Simulation summary

Within B3LYP-D4/C-PCM, the third transition state for cleavage of the B–N bond in the SiBN cluster model B(OH)2-NHSiH3 by OH⁻ in aqueous solution (3 further explicit waters, etchant at 1 mol/L, associative path; at this point: B-N breaks) is found to have a B–N distance to the leaving group of 2.056 Å and an imaginary-mode frequency ν_i (magnitude) of 257 cm^-1.